First-principles data

H interstitial defect in a low-density amorphous InGaZnO4 network (5.24 g cm⁻³), 168-atom sample no. 3 by DFT (r2SCAN) (remark: a learned potential made the glass; not checked against measurements; the RPA puts such levels lower in energy) → (+1/-1) transition level below the conduction band minimum (most stable site for each charge state, hydride only for charge -1) -0.83 eV, depth of the thermodynamic transition level ε(+1/-1) below the CBM, using the most stable site for each charge -0.43 eV